Simulation summary

Crystal; Symmetry; Functional; Hole eff. mass (ab plane) [m0]; Hole effective mass along [001] [m0]
LiScMo2O8; P-3m1, #164; DFT (r2SCAN); 2.5; 9.4